Computed values

formula; space group; system; theory; remark; result
gaseous (diethylamino)silane (SiH3(NEt2)); -; Si atom (bonded to 3 H and N), isolated molecule; RPBE ΔSCF on r²SCAN+rVV10 geometries; -; "core-level Si 2p3/2 binding energy (from the vacuum level, calibrated to one measured line) 106.49 eV; core-level Si 2p3/2 binding-energy shift (relative to Si bonded to 4 H in gaseous SiH4) -0.61 eV"
gas-phase reaction GaMe2(OSiMe3) → GaMe2 + OSiMe3; -; -; a collision-limit estimate on ωB97M(2)//PBE0-D3(BJ); not checked against measurements; "log10 of an upper bound on the high-pressure rate constant in s⁻¹ (200 °C) -34.2; log10 of an upper bound on the high-pressure rate constant in s⁻¹ (300 °C) -24.9; log10 of an upper bound on the high-pressure rate constant in s⁻¹ (400 °C) -18.4"
amorphous Al2O3 with 7.2 OH per nm²; -; "Br atom (bonded to Si; Br-Si 2.21 Å; one of 2 alike) of intact adsorbed SiBr4, coverage 0.90 per nm²"; r²SCAN+rVV10; "one small patch, and a learned potential made the glass; the surface is metastable, as it has a lower form; at best metastable, as a reacted form is lower"; height above the adsorbate-free surface's top heavy atom 2.7 Å
adsorbate-free Ir (111) facet; -; "Si atom (in Cl2Si; bonded to 2 Cl, and to 3 Ir of the surface) of reacted SiH2Cl2 (split into Cl2Si (on Ir) and 2 × H (on Ir)), surface concentration Γ = 0.98 nm⁻²"; r²SCAN ΔSCF on r²SCAN+rVV10 geometries; "not checked against measurements; other products may be lower"; "core-level Si 2p3/2 binding-energy shift (relative to Si bonded to 2 H and 2 Cl in gaseous SiH2Cl2, after adding the adsorbate-free surface's work function) -2.61 eV; initial-state part of the Si 2p3/2 shift (relative to Si bonded to 2 H and 2 Cl in gaseous SiH2Cl2, after adding the adsorbate-free surface's work function) 0.75 eV; final-state (screening) part of the Si 2p3/2 shift (relative to Si bonded to 2 H and 2 Cl in gaseous SiH2Cl2, after adding the adsorbate-free surface's work function) -3.36 eV"
4H-silicon carbide; -; interstitial Mo, 4H, neutral charge state; HSE06 hybrid DFT; from a small supercell, whose images affect the defect strongly; "on-site force constant of Mo (softest direction) 27.4 eV/Å²; on-site force constant of Mo (intermediate direction) 50.6 eV/Å²; on-site force constant of Mo (stiffest direction) 50.6 eV/Å²"
NiSi; Pnma; randomly placed interstitial N atoms, 3.1 per 100 lattice sites, atoms at rest, averaged over directions; LDA + Kubo-Greenwood on PBEsol geometries; "not checked against measurements; over 15% unsure, as the sampled cells differ; a cell changed shape, which a film might not allow"; "residual resistivity 61.1 μΩ cm; residual resistivity per defect concentration 20 μΩ cm per % of sites"
amorphous InGaZnO4; -; "In atom (neighbours O at 2.08, 2.19, 2.21, 2.22, 2.30 and 2.33 Å; nearest metal Ga at 2.96 Å; 6.39 Å from the defect) at an O vacancy holding one H (charge 0; as H on metal; the missing O was bonded to 1 In and 3 Zn; nearest metals Zn at 1.7 Å, Zn at 1.9 Å, Zn at 2.6 Å, In at 2.7 Å and Ga at 3.2 Å)"; LAK on r²SCAN geometries; "not checked against measurements; a learned potential made the glass; the isotropic part lacks core polarization; this form is never the stable one in HSE06"; "isotropic ¹¹⁵In hyperfine coupling 20.8 MHz; principal ¹¹⁵In hyperfine value (smallest in size) 20.3 MHz; principal ¹¹⁵In hyperfine value (middle in size) 20.3 MHz; principal ¹¹⁵In hyperfine value (largest in size) 21.7 MHz"
Al-doped polar orthorhombic HfO₂ (Pca2₁) with Al on 6.25% of cation sites, compensating vacancies on 1.56% of O sites, and the dopants filling adjacent cation planes normal to b in turn; -; fully relaxed Hf₃₀Al₂O₆₃ supercell; HSE06 hybrid DFT; not checked against measurements; "lattice constant a 5.256 Å; lattice constant b 5.018 Å; lattice constant c 5.063 Å"
amorphous Si₃N₄ with surface densities of 4.3 NH₂ and 4.3 NH per nm²; -; TiI4 adsorbed, supercell area of 1.16 nm²; rev-vdW-DF2//r²SCAN+rVV10; "not checked against measurements; one patch of a glass that a learned potential made; the slab has a lower form"; molecular adsorption energy (negative if bound) -1.11 eV
Al(CH₃)₂Br(ads) → Al(CH₃)₂(ads) + Br(ads) on Al-terminated γ-TiAl(110); -; -; harmonic transition-state theory on RPBE//rev-vdW-DF2; -; "log10 of the forward rate constant in s⁻¹ (200 °C) 11.0; log10 of the forward rate constant in s⁻¹ (300 °C) 11.2; log10 of the forward rate constant in s⁻¹ (400 °C) 11.4; log10 of the reaction probability per collision from the gas (300 °C) -2.6"
zincblende GeSi; -; Ga replacing Si, ordered structure, -1 charge state, defect concentration 1×10²⁰ cm⁻³, electron-phonon scattering neglected; r²SCAN + T-matrix and Boltzmann transport; "this method missed its lab check on dopants that give free carriers; the real, disordered material conducts heat much less well"; "lattice thermal conductivity at 300 K (with only the defect's mass change) 92.3 W/(m K); lattice thermal conductivity at 300 K (with only the defect's force-constant change) 107 W/(m K)"
lone silver adatom on suspended monolayer 1H-WS₂ with one W vacancy and its entire first S coordination shell of six atoms also vacant; -; at the relaxed adatom position; r²SCAN+rVV10; this method missed its lab check; distance from the sheet's mid-plane 0.00 Å
(101̄4) MgCl₂ surface; -; reaction Mg(CO)2* + 2 Cl* → Mg vacancy + MgCl2(CO)2(g) at a top Mg atom (originally bonded to 5 Cl), cell area 1.56 nm²; r²SCAN+rVV10; "not checked against measurements; a state may be metastable"; desorption energy of the etch product 2.56 eV
Ir/TiN(100) (single adatom, bare surface); -; adsorbed without reacting with the surface; RPBE; the same calculation in r2SCAN+rVV10 missed its lab check; binding energy against the free atom (positive if bound) 3.90 eV
CoZn13; C2/m; r2SCAN structure, axes c < b < a; PBEsol + Boltzmann transport with a constant mean free path; not checked against measurements; "transverse orbital magnetoresistance Δρ/ρ (averaged over three axes, with field times mean free path at 100 T nm) 2.8 %; transverse orbital magnetoresistance Δρ/ρ (averaged over three axes, with field times mean free path at 1000 T nm) 54 %; longitudinal orbital magnetoresistance Δρ/ρ (averaged over three axes, with field times mean free path at 100 T nm) 1.4 %; longitudinal orbital magnetoresistance Δρ/ρ (averaged over three axes, with field times mean free path at 1000 T nm) 24 %"
the gas-phase dissociative ionization e⁻ + RuCl2(CO) → RuCl2⁺ + CO + 2 e⁻; -; -; PBE0-D3(BJ)//ωB97X-D3(BJ); not checked against measurements; thermochemical threshold energy at 0 K 11.10 eV